HSE06 gives Sc₂GaF₉ (P3̄m1) (-1.2% uniaxial strain along [0001]) a calculated band gap of 9.05 eV. r2SCAN gives B₂Al₃N₃P₂ (R3m) a calculated band gap of 0.00 eV. DD-r²SCANH predicts that AgBC₄N₄ (silver tetracyanoborate) (P4̄3m) (-1.6% uniaxial strain along [001]) has a calculated band gap of 8.47 eV. QSGW gives ordered Ge₀.₅Si₀.₅O₂ (I4₁md) (-3% biaxial strain in the (001) plane) a calculated band gap of 7.70 eV. HSE06 predicts that LiZrCoSi (F4̄3m) has a calculated band gap of 1.78 eV. HSE06 predicts that Li2Au2SeS (C2/m) (+1% biaxial strain in the (010) plane, other dimensions held) (remark: doubtful: two programs disagree under PBEsol) has a calculated band gap of 1.96 eV. HSE06 predicts that Ga₂Se₃S₂ (Cm) has a calculated band gap of 2.78 eV. HISS gives Hf₂CuCo₃ (P6₃/mmc) a calculated band gap of 0.00 eV.